We ran r2SCAN+rVV10 on zinc blende ZnO with Al on 12.5% of the cation sites and compensating vacancies on 6.25% of the cation sites (stress-free, one quasi-random Zn39Al6O48 cell) and found that its effective coordination number of Zn is 3.9, its mean bond length of Zn is 1.960 Å, its effective coordination number of Al is 4.0, its mean bond length of Al is 1.775 Å, its effective coordination number of O is 3.6 and its mean bond length of O is 1.921 Å. When ZnO (wurtzite), Na content 25% and In content 25% of cation sites (fully relaxed Zn₂₄Na₁₂In₁₂O₄₈ supercell, one special quasi-random structure) is calculated with r2SCAN+rVV10, the effective coordination number of Zn is 3.9, the mean bond length of Zn is 1.976 Å, the effective coordination number of Na is 4.1, the mean bond length of Na is 2.239 Å, the effective coordination number of In is 4.3 and the mean bond length of In is 2.104 Å. We ran r2SCAN+rVV10 on Sr-doped layered hexagonal Zn₀.₆₇Mg₀.₃₃O (4.17% of cation sites, layers held flat) (fully relaxed Zn₃₀Mg₁₆Sr₂O₄₈ supercell, one special quasi-random structure) and found that its effective coordination number of Zn is 4.5, its mean bond length of Zn is 2.038 Å, its effective coordination number of Mg is 4.7, its mean bond length of Mg is 2.036 Å, its effective coordination number of Sr is 5.0 and its mean bond length of Sr is 2.315 Å.